Task: estimate the r²SCAN result for AgB2O6Zr (space group C2/c, #15).
Answer: energy above hull 94 meV/atom, cohesive energy 6.16 eV/atom and density 4.75 g/cm³

Task: estimate the r²SCAN result for Ga16La4Pt3 (space group P4/mmm, #123).
Answer: states at Fermi level with spin-orbit coupling 0.27 per eV per atom